Simulation summary

* In3Pd4Y (Im-3m, no. 229): r2SCAN meta-GGA B_0 119 GPa
* CaGa2Br4 (Cmmm): r2SCAN+D3 average volume per atom 34.8 Å³/atom
* In2Cs2Sb2O7 (P-3m1, no. 164): HSE06 hybrid DFT calculated band gap E_g 4.36 eV
* RaPbBr4 (P4/mmm): r2SCAN+rVV10 magnetic moment 0.00 μ_B/atom